Computed values

[r2SCAN+U] K₃CaCe₂O₆ (C2/m): O 2p electron count per atom (filled states) = 5.0, occupied O 2p band centre relative to E_F = -3.48 eV
[r²SCAN] GeNb₂O₆ (C2/c): Ge 4s electron count per atom (filled states) = 1.6, occupied Ge 4s band center relative to the valence band maximum = -4.26 eV, Ge 4p electron count per atom (filled states) = 1.1, occupied Ge 4p band center relative to the valence band maximum = -3.23 eV, Nb 4d electron count per atom (filled states) = 2.5, occupied Nb 4d band center relative to the valence band maximum = -4.72 eV